First-principles data

δ-AuSn (10-10) (P63/mmc, no. 194) / DFT (r2SCAN) / surface energy γ 0.63 J/m2
ReRh2Pt2 (21-1) (C2/m, no. 12) / DFT (r2SCAN) / surface energy γ 2.22 J/m2